formula; space group; system; method; work function [eV]
Au3Sb; Pmmn; (111) face; DFT-r2SCAN; 4.76
Rh5Y8C12; C2/m; (010) face; DFT-r2SCAN; 4.05